{"compound": "BaP3", "space_group": "P2_1/c", "method": "r2SCAN and r2SCAN+rVV10", "static dielectric constant": 15}